Crystal  Symmetry  Case  Method  Result
SrCuC  P1, #1  -  r²SCAN  formation energy -0.09 eV/atom
SrTe  P6_3/mmc, #194  -  a learned potential, on a structure that the potential relaxed and DFT didn't  volume by a learned potential, on a structure that it relaxed and DFT didn't 36.76 Å³ per atom; formation energy by a learned potential, on a structure that it relaxed and DFT didn't -1.958 eV per atom; energy above rivals by a learned potential, on a structure that it relaxed and DFT didn't 63 meV per atom
Ag4CdFe2HfO8  C2/m  -  r²SCAN  formation energy -1.40 eV/atom
FeAl2Ge  Cmcm  -  r²SCAN  formation energy -0.07 eV/atom
GaGe2Sb  Pmma, #51  -  r2SCAN+rVV10  density 5.44 g/cm³; energy above competing phases 106 meV/atom; cohesive energy 3.48 eV/atom; states at Fermi level 0.05 per eV per atom
CrVO5  P4/n  -  r2SCAN+U  largest atomic moment 0.55 μB; magnetisation 0.00 T; lead of parallel spins over the best other order -31 meV per magnetic atom
Zn3Ge2Sb4  P-43m, #215  -  r2SCAN+D4  formation energy 0.15 eV/atom
Mg2MnAl3  Cmcm, #63  -  r²SCAN  magnetic moment 0.00 μB/atom
VWSi2  Pm, #6  -  r²SCAN  largest atomic moment 0.95 μB; magnetisation 0.00 T; size of the spin polarisation at Fermi level 0.00 %; lead of parallel spins over the best other order -13 meV per magnetic atom
CaFeO2  P2_1/m, #11  -  r2SCAN+U  shear modulus 69 GPa; Young's modulus 175 GPa
Sr12Co4MnGa6RhAs6O18  C222, #21  -  GGA-PBEsol  density 6.11 g/cm³; energy above competing phases 14 meV/atom; states at Fermi level 0.17 per eV per atom
Mo3TcN4  P6_3mc, #186  -  r²SCAN  volume 10.0 Å³/atom
TiMo2Si(201) slab  P4_2/mmc, #131  -  r²SCAN  work function 4.20 eV
GaTiAsO6  Pnc2, #30  -  r2SCAN+rVV10  formation energy -2.24 eV/atom
TaFeAl2  P4/nmm, #129  NM calculation  r²SCAN  volume 14.8 Å³/atom
Ca3Pm3Tl2ON(01-12) slab  R3m, #160  -  r2SCAN+rVV10  surface energy 1.09 J/m2